DFT results

crystal & symmetry & system & functional & remark & calculated electronic band gap [eV] \\
\hline
MnTiF$_6$ & P$\bar{1}$ & -3% equibiaxial strain in (010) & PBEsol+DMFT & - & 4.2 \\
CuAgAl$_2$Te$_4$ & P1 & - & DFT (PBEsol) & doubtful: the gap is so narrow that the bands may be crossed or inverted & 0.0 \\
Nb$_9$AsO$_{25}$ & P4/n & - & OFR2 & - & 2.4 \\
RbLi3Ga4H4 & Pm & - & ωB97X & doubtful & 4.3 \\
SnSi$_3$Bi$_4$S$_4$ & P1 & - & M06-HF & doubtful: the step to a band edge, which was taken from another method's bands, may not hold here & 4.6 \\
BiSbO$_2$Se & Cmmm & -1.5% equibiaxial strain in (001) & DFT (r2SCAN) & doubtful: the gap is so narrow that the bands may be crossed or inverted & 0.1 \\
BaLaNaS$_3$ & Cmcm & - & B3LYP & - & 3.4 \\
Ba$_4$Pd$_4$Li$_3$AgZn$_4$ & R3m & - & DFT (PBEsol) & - & 0.0 \\
BaOsF$_6$ & R$\bar{3}$m & under 10 GPa pressure & B3LYP & - & 2.3 \\
orthorhombic La₂Cu₂AlInGa₄ & Pmm2 & (100)-plane biaxial strain: -0.75% & hybrid DFT (HSE06) & - & 0.0 \\
Co$_3$CuNi$_4$ & Cm & +1.5% equibiaxial strain in (001) & DFT (PBEsol) & - & 0.0 \\
Ag4C4N4Te3S & Pm & +3% biaxial strain in the (001) plane & hybrid DFT (HSE06) & - & 2.6 \\
Fe$_6$PtNi$_2$ & P$\bar{3}$m1 & - & hybrid DFT (HSE06) & - & 0.0 \\
Pt4Ni3Sn & I4/mmm & spins ferromagnetic & HISS & - & 0.0 \\
CoCu2In3 & P-3m1 & - & rVV10 & - & 0.0 \\
C$_9$H$_5$N & P$\bar{1}$ & under 2 GPa pressure & B3LYP & - & 4.2 \\